Simulation summary

| Formula | Symmetry | Case | Functional | Remark | Result |
|---|---|---|---|---|---|
| MgTiO3 | C2/m | neutral Ti vacancy, 30-atom cell | GGA-PBEsol | - | total spin magnetic moment of the cell 3.913 μB; largest local spin magnetic moment μ_spin 0.958 μB |
| N3 Nb1 Ta2 | R32 | neutral Ta monovacancy (V_{Ta}), cell size N_atoms = 24 | GGA-PBE | doubtful: the moment doesn't fit the electron count, so bands are partly filled on this k-mesh | total spin magnetic moment of the cell 1.143 μB; largest local spin magnetic moment μ_spin 0.214 μB |
| Al4 Ga1 In1 N6 | Cm | neutral Al monovacancy (V_{Al}) (site 1 of 4), cell size N_atoms = 24 | r2SCAN+D3(BJ) | - | total spin magnetic moment of the cell 3 μB; largest local spin magnetic moment μ_spin 0.535 μB |
| MgCdS2O8 | Amm2 | N substituting for O (site 2 of 4), 6.25% N | r²SCAN | - | total spin magnetic moment of the cell 1 μB; largest local spin magnetic moment μ_spin 0.563 μB |
| Al1 Cs1 O2 | Fd-3m | Sn incorporated on the Al sublattice (Sn_{Al}), 1-in-8 replacement | GGA-PBEsol | - | total spin magnetic moment of the cell 0.927 μB; largest local spin magnetic moment μ_spin 0.203 μB |
| Mo1 S3 Se1 W1 | P3m1 | P incorporated on the S sublattice (P_{S}) (site 3 of 3), doped with 16.7% phosphorus | DFT-LDA | doubtful | total spin magnetic moment of the cell 0.222 μB; largest local spin magnetic moment μ_spin 0.062 μB |
| Cr1 Mn2 O6 | - | Fe incorporated on the Cr sublattice (Fe_{Cr}) in a sheet, 1-in-4 replacement | GGA-PBE | - | total spin magnetic moment of the cell 32 μB; largest local spin magnetic moment μ_spin 2.800 μB |
| Na2 O3 Zn2 | P43212 | N incorporated on the O sublattice (N_{O}) (4-fold site), 1-in-12 replacement | PBEsol+D3(BJ) | - | total spin magnetic moment of the cell 1 μB |
| Hg6 Se5 Te1 | P3m1 | neutral Hg monovacancy (V_{Hg}) (site 5 of 6), cell size N_atoms = 36 | r²SCAN | doubtful: the moment doesn't fit the electron count, so bands are partly filled on this k-mesh | total spin magnetic moment of the cell 0.829 μB; largest local spin magnetic moment μ_spin 0.073 μB |
| Ge3 N8 Si3 | R-3m | C incorporated on the N sublattice (C_{N}) (next to 2 Ge and 2 Si), doped with 12.5% carbon | PBE+D3(BJ) | doubtful: the moment doesn't fit the electron count, so bands are partly filled on this k-mesh | total spin magnetic moment of the cell 0.759 μB; largest local spin magnetic moment μ_spin 0.221 μB |
| Al1 As2 In3 P2 | R3m | neutral In-on-As antisite (In_{As}) (next to 1 Al and 3 In), cell size N_atoms = 32 | DFT-LDA | doubtful | total spin magnetic moment of the cell 0.207 μB; largest local spin magnetic moment μ_spin 0.056 μB |
| Ga3 In1 Se4 | P3m1 | Sn incorporated on the Ga sublattice (Sn_{Ga}) (site 3 of 3), doped with 16.7% tin | DFT-LDA | doubtful | total spin magnetic moment of the cell 0.079 μB; largest local spin magnetic moment μ_spin 0.007 μB |